With SCAN+rVV10, we obtain for the (11-20) surface plane of Pd2NiSb6 (space group P-31m) (13.2 Å thin film) (remark: doubtful: it includes the strain energy of another functional's geometry) a surface energy of 0.92 J m⁻².
With PBEsol, we obtain for substitutional Hf on the Zr site in Zr6BI12 (space group R-3) (substitution level 1/12) (remark: doubtful: the average over energy may be far from the value at the Fermi level itself, and can even change the other way) a mean density of states in a window of roughly ±0.4 eV centred on EF of 0.166 states/eV per atom.
Calculations on a 2D sheet of GaTe (space group R-3m) (3-layer slab) with r2SCAN+D3(BJ) yield an electron affinity of 4.00 eV.
Calculations on a neutral Se-site vacancy (site 2 of 3) in CsKSe5 (space group Cm) (supercell size: 28 atoms) with M11-L yield a calculated largest spacing between adjacent energy levels near the Fermi level of 1.295 eV and a calculated energy separation between the highest filled and lowest empty states of 1.295 eV.
Calculations on substitutional Cd on the Ca site in CaF2 (space group Fm-3m) (substitution level 1/16) with HSE06 yield a calculated largest spacing between adjacent energy levels near the Fermi level of 8.352 eV and a calculated energy separation between the highest filled and lowest empty states of 8.352 eV. In experiments on undoped CaF2 (Fm-3m), the band gap is 12.1 eV.
Calculations on HfTi4MoN6 (space group C2/m) with HSE03 yield a calculated energy gap of 0.00 eV.
Calculations on ordered In0.5Ga0.5S0.5Se0.5 (space group P3m1) with HSE06+D3 yield a length of lattice vector a of 3.801 Å, a lattice parameter c of 8.263 Å, a theoretical density of 4.747 g/cm³, an average nearest-neighbour interatomic distance of 2.494 Å and a mean interlayer spacing ⟨d⟩ of 8.263 Å.
Calculations on Ti4VGa5 (space group P4/mmm) with HSE06 yield a calculated energy gap of 0.00 eV.